formula, space group, case, method, remark, ⁹³Nb principal hyperfine coupling constant of smallest magnitude [MHz], intermediate-magnitude ⁹³Nb A-tensor eigenvalue [MHz], largest-magnitude principal value of the ⁹³Nb hyperfine tensor [MHz], core-polarisation contribution to A_iso(⁹³Nb) [MHz]
β-Si3N4, P63/m, "Nb on Si's site, charge 0, spin 1/2, about Cs symmetry, nucleus: Nb with 5 N at 1.94 to 2.76 Å, part of the defect and with the most spin", HSE06, "transition-metal guests' couplings missed their lab check; much of the isotropic part may be the PAW potential's error; the PAW potential put a test molecule's isotropic part far off; the orbital term is left out, and may be large", -9.06, -216, -307, -40.9